Formula & Space group & Method & Remark & E_f [eV per atom] \\
\hline
HfMg2PO6 & R3, rhombohedral & AM05 & doubtful: it includes the strain energy of another functional's geometry & -2.46 \\